DFT results

Within HSE06+D3(BJ), ScBiSe₂Cl₂ (Cm) is found to have an excess enthalpy over a mechanical mixture of P63mc BiSeCl and P63mc ScSeCl of -30.33 meV atom⁻¹.